According to HSE06, a 2D slab of In2SeS (remark: doubtful) has an E_vac − E_CBM of 4.4 eV.